{"compound": "NbSbF₁₀", "space_group": "P1̄", "method": "r2SCAN+rVV10", "average Nb Bader charge [e]": 3.12, "average Sb Bader charge [e]": 3.41, "average F Bader charge [e]": -0.65}
{"compound": "BiAlGa", "space_group": "P1̄", "method": "DFT (r2SCAN)", "average Ga Bader charge [e]": -0.64, "average Al Bader charge [e]": 0.84, "average Bi Bader charge [e]": -0.20}
{"compound": "Be₂TlNaF₆", "space_group": "C2/c", "method": "DFT (r2SCAN)", "average Na Bader charge [e]": 0.91, "average Tl Bader charge [e]": 0.90, "average Be Bader charge [e]": 1.79, "average F Bader charge [e]": -0.90}
{"compound": "IrNaK₂F₆", "space_group": "I4/m", "method": "DFT (r2SCAN)", "average K Bader charge [e]": 0.91, "average Na Bader charge [e]": 0.90, "average Ir Bader charge [e]": 1.70, "average F Bader charge [e]": -0.74}
{"compound": "Sr2NiAuN", "space_group": "P4/mmm", "method": "DFT (r2SCAN)", "average Sr Bader charge [e]": 1.37, "average Ni Bader charge [e]": 0.01, "average Au Bader charge [e]": -1.26, "average N Bader charge [e]": -1.49}
{"compound": "GaInAuZr", "space_group": "Pmmm", "method": "DFT (r2SCAN)", "average Zr Bader charge [e]": 1.43, "average Au Bader charge [e]": -1.16, "average In Bader charge [e]": 0.11, "average Ga Bader charge [e]": -0.38}
{"compound": "Pt₉WMg₂", "space_group": "P4/mmm", "method": "DFT (r2SCAN)", "average Mg Bader charge [e]": 1.66, "average W Bader charge [e]": 1.45, "average Pt Bader charge [e]": -0.53}
{"compound": "Y4Mg5In", "space_group": "C2/m", "method": "DFT (r2SCAN)", "average Y Bader charge [e]": 1.11, "average Mg Bader charge [e]": -0.42, "average In Bader charge [e]": -2.36}